Simulation summary

When the C_Sn defect in Ba2Sn [Pnma] is calculated with hybrid DFT (HSE06), the (+/2+) thermodynamic transition level above the valence band edge is 0.05 eV, the (+/2+) thermodynamic transition level below the conduction band edge is 0.32 eV, the (0/+) thermodynamic transition level above the valence band edge is 0.06 eV and the (0/+) thermodynamic transition level below the conduction band edge is 0.30 eV.

We ran hybrid DFT (HSE06) on the O_i defect in corundum-type Ga2O3 and found that its photoluminescence linewidth at 300 K for recombination of a conduction-band electron with the defect in charge state +1 is 0.91 eV.

When AsPdTe4 [P2/m] is calculated with r²SCAN+rVV10, the exfoliation energy is 26.1 meV/Å^2, the exfoliation energy E_exf is 115 meV per atom, the exfoliation energy relative to a lower-energy bulk stacking is 32.0 meV/Å^2, the single-layer electronic density of states at the Fermi energy is 0.59 per eV per atom and the single-layer work function Φ is 5.00 eV.

We ran r²SCAN+rVV10 with HSE06 band edges on the O_P defect in AsCdPSn [I212121] (remark: further charges may be stable) and found that its (−/+) thermodynamic transition level above the valence band edge is 0.67 eV and its (−/+) thermodynamic transition level below the conduction band edge is 0.07 eV.

When B on Al's site next to Be on Al's site in wurtzite AlN [P63mc] is calculated with hybrid DFT (HSE06) (remark: the host may rearrange around B_Al–Be_Al(+1)), the pairing energy ((B_Al-Be_Al)[+] formed from B_Al[+] + Be_Al[0], positive = bound) is 0.22 eV.

When the neutral Vac_Ba defect in Ba3FeN3 [P63/m] (Ba-rich conditions) is calculated with DFT (r2SCAN), the defect formation energy is 2.4 eV.

When the (101) surface of GeTe [Pnma] (Ge-terminated, with Ge beneath, from the bulk band edges) is calculated with hybrid DFT (HSE06), the EA is 4.1 eV. As measured, GeTe (R3m) has an electron affinity of 4.2 eV (2e+20 carriers per cm³, from Al-Al2O3-GeTe junction, tunnelling).

When the (10-1) surface of C8H12Li2N2O13 [P21/m] (ending in O over 2 H) is calculated with r²SCAN+rVV10, the occupied surface-state level above the bulk VBM is 0.20 eV and the direction-averaged surface stress (tensile positive) is -0.3 N/m.

We ran DFT (r2SCAN) on Al_Ge-Y_Ge in alpha-quartz GeO2 [P3121] (remark: Al_Ge–Y_Ge can rearrange into a lower defect; the host may rearrange around Al_Ge–Y_Ge(+2)) and found that its (0/2+) thermodynamic transition level above the valence band edge is -0.45 eV.

When the (110) surface of RhSSb [P213] (S-terminated, with Rh beneath) is calculated with DFT (r2SCAN), the occupied surface-state level above the bulk VBM is 0.60 eV, the bulk CBM minus lowest unoccupied surface-state energy is 0.35 eV and the direction-averaged surface stress (tensile positive) is 0.7 N/m.

We ran PBE0 on Cl_O-In_Zn in wurtzite OZn and found that its pairing energy ((Cl_O-In_Zn)[2+] formed from Cl_O[+] + In_Zn[+], positive = bound) is -0.76 eV.

We ran hybrid DFT (HSE06) on the H_i defect in CaGeLi2O4 [I-42m] and found that its (−/+) thermodynamic transition level above the valence band edge is 4.42 eV and its (−/+) thermodynamic transition level below the conduction band edge is 1.75 eV.